Computed values

compound & space group & functional & result \\
\hline
Sm2MnGa6 & Fm-3m & DFT-r2SCAN & second-order elastic constant C$_{11}$ 176 GPa; second-order elastic constant C$_{12}$ 32.5 GPa; second-order elastic constant C$_{44}$ 35.8 GPa \\
InLa$_4$Si$_3$ & Pmm2, #25 & DFT-r2SCAN & second-order elastic constant C$_{11}$ 110 GPa; second-order elastic constant C$_{12}$ 42.7 GPa; second-order elastic constant C$_{13}$ 33.4 GPa; second-order elastic constant C$_{22}$ 106 GPa; second-order elastic constant C$_{23}$ 44.3 GPa; second-order elastic constant C$_{33}$ 116 GPa \\
ZnY$_5$Si$_2$ & I4/mcm, #140 & DFT-r2SCAN & second-order elastic constant C$_{11}$ 118 GPa; second-order elastic constant C$_{12}$ 33.3 GPa; second-order elastic constant C$_{13}$ 42.6 GPa; second-order elastic constant C$_{33}$ 99.7 GPa; second-order elastic constant C$_{44}$ 40.5 GPa; second-order elastic constant C$_{66}$ 37.3 GPa \\
Ni$_5$Fe & C2/m, #12 & DFT-r2SCAN & second-order elastic constant C$_{46}$ 17.7 GPa \\
MgCa$_4$S$_5$ & Immm, #71 & DFT-r2SCAN & second-order elastic constant C$_{44}$ 37.7 GPa; second-order elastic constant C$_{55}$ 51.3 GPa; second-order elastic constant C$_{66}$ 38.1 GPa \\
Mg$_5$SrSb$_4$ & P$\bar{3}$m1, #164 & r2SCAN+rVV10 & second-order elastic constant C$_{11}$ 80.1 GPa; second-order elastic constant C$_{12}$ 36.8 GPa; second-order elastic constant C$_{13}$ 22.6 GPa; second-order elastic constant C$_{33}$ 81.3 GPa; second-order elastic constant C$_{44}$ 20.3 GPa; second-order elastic constant C$_{14}$ -4.4 GPa \\
AlGa$_3$Ba$_2$ & Fmmm, #69 & DFT-r2SCAN & second-order elastic constant C$_{44}$ 25.9 GPa; second-order elastic constant C$_{55}$ 28.2 GPa; second-order elastic constant C$_{66}$ 25.9 GPa \\
InCu$_2$Ti$_2$ & P4/mbm, #127 & DFT-r2SCAN & second-order elastic constant C$_{11}$ 217 GPa; second-order elastic constant C$_{12}$ 73.0 GPa; second-order elastic constant C$_{13}$ 99.2 GPa; second-order elastic constant C$_{33}$ 177 GPa; second-order elastic constant C$_{44}$ 88.9 GPa; second-order elastic constant C$_{66}$ 77.2 GPa \\
CaN & C2/m, #12 & DFT-r2SCAN & second-order elastic constant C$_{46}$ -3.3 GPa \\
thiourea phase V (CH$_4$N$_2$S) & - & r2SCAN+rVV10 & second-order elastic constant C$_{44}$ 3.8 GPa; second-order elastic constant C$_{55}$ 10.2 GPa; second-order elastic constant C$_{66}$ 1.3 GPa \\
La$_6$CN$_2$ & C2/m, #12 & r2SCAN+rVV10 & second-order elastic constant C$_{11}$ 57.2 GPa; second-order elastic constant C$_{12}$ 27.4 GPa; second-order elastic constant C$_{13}$ 47.5 GPa; second-order elastic constant C$_{22}$ 98.5 GPa; second-order elastic constant C$_{23}$ 21.7 GPa; second-order elastic constant C$_{33}$ 56.6 GPa \\
AuCu$_4$Nd & F$\bar{4}$3m, #216 & DFT-r2SCAN & second-order elastic constant C$_{11}$ 176 GPa; second-order elastic constant C$_{12}$ 96.2 GPa; second-order elastic constant C$_{44}$ 34.4 GPa \\
LaYGaGe & Amm2 & DFT-r2SCAN & second-order elastic constant C$_{44}$ 42.7 GPa; second-order elastic constant C$_{55}$ 35.1 GPa; second-order elastic constant C$_{66}$ 68.4 GPa \\
C4H4CdN6S4 & C2/c & r2SCAN+rVV10 & second-order elastic constant C$_{11}$ 26.2 GPa; second-order elastic constant C$_{12}$ 12.9 GPa; second-order elastic constant C$_{13}$ 16.2 GPa; second-order elastic constant C$_{22}$ 45.3 GPa; second-order elastic constant C$_{23}$ 19.5 GPa; second-order elastic constant C$_{33}$ 27.8 GPa \\
Y2Zr2O7 & Fd-3m & DFT-r2SCAN & second-order elastic constant C$_{11}$ 319 GPa; second-order elastic constant C$_{12}$ 106 GPa; second-order elastic constant C$_{44}$ 90.4 GPa \\
VPt$_2$S$_6$ & P$\bar{1}$, #2 & r2SCAN+rVV10 & second-order elastic constant C$_{24}$ -2.1 GPa; second-order elastic constant C$_{25}$ -1.9 GPa; second-order elastic constant C$_{26}$ -32.0 GPa; second-order elastic constant C$_{34}$ -4.8 GPa; second-order elastic constant C$_{35}$ -16.8 GPa; second-order elastic constant C$_{36}$ -4.9 GPa \\
MgCa$_2$Li$_4$Si$_2$N$_6$ & C2/m, #12 & DFT-r2SCAN & second-order elastic constant C$_{46}$ -8.5 GPa \\
Pd$_9$Mn$_7$ & I4/mmm, #139 & DFT-r2SCAN & second-order elastic constant C$_{11}$ 203 GPa; second-order elastic constant C$_{12}$ 97.3 GPa; second-order elastic constant C$_{13}$ 128 GPa; second-order elastic constant C$_{33}$ 206 GPa; second-order elastic constant C$_{44}$ 98.1 GPa; second-order elastic constant C$_{66}$ 82.9 GPa \\
Ta4AlC2S & P-6m2 & DFT-r2SCAN & second-order elastic constant C$_{11}$ 352 GPa; second-order elastic constant C$_{12}$ 86.4 GPa; second-order elastic constant C$_{13}$ 164 GPa; second-order elastic constant C$_{33}$ 334 GPa; second-order elastic constant C$_{44}$ 145 GPa \\
TiBe$_2$ (titanium diberyllide) & Fd$\bar{3}$m, #227 & DFT-r2SCAN & second-order elastic constant C$_{11}$ 270 GPa; second-order elastic constant C$_{12}$ 56.9 GPa; second-order elastic constant C$_{44}$ 129 GPa \\
C10H16N2O8 & P-1 & r2SCAN+rVV10 & second-order elastic constant C$_{24}$ -0.5 GPa; second-order elastic constant C$_{25}$ -0.2 GPa; second-order elastic constant C$_{26}$ 1.4 GPa; second-order elastic constant C$_{34}$ 0.6 GPa; second-order elastic constant C$_{35}$ 2.6 GPa; second-order elastic constant C$_{36}$ 3.5 GPa \\
V5Ru6As & Immm & DFT-r2SCAN & second-order elastic constant C$_{11}$ 387 GPa; second-order elastic constant C$_{12}$ 189 GPa; second-order elastic constant C$_{13}$ 180 GPa; second-order elastic constant C$_{22}$ 336 GPa; second-order elastic constant C$_{23}$ 221 GPa; second-order elastic constant C$_{33}$ 384 GPa \\
Sr$_2$BaAs & R3m, #160 & r2SCAN+rVV10 & second-order elastic constant C$_{11}$ 35.2 GPa; second-order elastic constant C$_{12}$ 12.6 GPa; second-order elastic constant C$_{13}$ 6.5 GPa; second-order elastic constant C$_{33}$ 22.2 GPa; second-order elastic constant C$_{44}$ 5.2 GPa; second-order elastic constant C$_{14}$ -1.5 GPa \\
SnInPt$_2$Ca & P2$_1$/m, #11 & DFT-r2SCAN & second-order elastic constant C$_{44}$ 17.7 GPa; second-order elastic constant C$_{55}$ 11.4 GPa; second-order elastic constant C$_{66}$ 6.8 GPa; second-order elastic constant C$_{15}$ 8.0 GPa; second-order elastic constant C$_{25}$ -0.3 GPa; second-order elastic constant C$_{35}$ -0.9 GPa \\